Task: estimate the DFT (PBEsol) result for a (110) surface slab of Al1 Co2 Ru1 (about 8 Å thick).
Answer: net magnetization 0.91 μB per atom

Task: estimate the vdW-DF-cx result for the (11-20) surface of BaLa2Co [R3m] (4.1 Å film) (remark: doubtful: it includes the strain energy of another functional's geometry).
Answer: surface energy γ 0.83 J/m²

Q: What does DFT (PBEsol) give for an Au2 Bi1 Sn1(100) slab [Pmmn] (8.8 Å film) (remark: doubtful)?
A: The near-Fermi-level density of states (DOS, window half-width ≈ 0.2 eV) is 0.458 states/eV per atom.

Task: estimate the rVV10 result for the (110) surface of TiPtAu [I4mm] (11.8 Å film).
Answer: work function φ 5.00 eV

Q: What does vdW-DF-C09 give for a Ga6 Ni5(001) slab [Immm] (11.9 Å film) (remark: doubtful: it includes the strain energy of another functional's geometry)?
A: The surface energy γ is 1.57 J/m².

Q: What does r²SCAN+rVV10 give for an As_Te center in ordered AgInSe1.5Te0.5 [C2] (1 in 4)?
A: The substitution energy is 1.17 eV.

Q: What does DFT (PBEsol) give for a Br6 Co1 Cs2 Sc1(10-10) slab [P-3m1] (13.1 Å film)?
A: The net magnetization is 0.20 μB per atom.

Task: estimate the MACE-MPA-0 (machine-learned potential) result for a Bi_Sn center in Sn1 Te2 [P63mc] (1 in 8) (remark: doubtful: it includes the strain energy of another functional's geometry).
Answer: substitution energy 0.05 eV

Task: estimate the HSE06 hybrid DFT result for a Si_As center (site 2 of 2) in As1 Ga2 In1 P2 [P3m1] (1 in 6).
Answer: computed largest gap near EF 1.266 eV and computed occupied-unoccupied gap 0.000 eV

Task: estimate the PET-OMAD-S (machine-learned potential) result for YRh2Sn [P63/mmc].
Answer: Hill shear modulus 45.00 GPa, Hill-averaged Young's modulus 120.8 GPa, elastic tensor component C11 209.6 GPa, elastic tensor component C12 114.9 GPa, elastic tensor component C13 89.78 GPa and elastic tensor component C33 158.0 GPa

Task: estimate the MACE-MPA-0 (machine-learned potential) result for a Sr_Ca center in C1 Ca2 Co1 [I-42d] (1 in 12).
Answer: substitution energy 0.25 eV

Task: estimate the SCAN result for ordered Ge0.5SiSn0.5C [Pmm2].
Answer: near-Fermi-level density of states (DOS, window half-width ≈ 0.4 eV) 0.153 states/eV per atom

Q: What does r2SCAN meta-GGA give for a Co1 Ir5(10-10) slab [P-62m] (4.0 Å film) (remark: not the ground state)?
A: The net magnetization is 0.57 μB per atom.

Task: estimate the WC result for Au3 Ga5 La2 [P-4m2].
Answer: near-Fermi-level density of states (DOS, window half-width ≈ 0.4 eV) 0.462 states/eV per atom

Q: What does OFR2 give for Ca2Ir2In [P4/mbm]?
A: The computed VBM–CBM gap is 0.00 eV.

Q: What does DFT (PBEsol) give for a Si_As center in As1 La2 O2 P1 Pd2 [P4mm] (1 in 4)?
A: The near-Fermi-level density of states (DOS, window half-width ≈ 0.4 eV) is 0.381 states/eV per atom.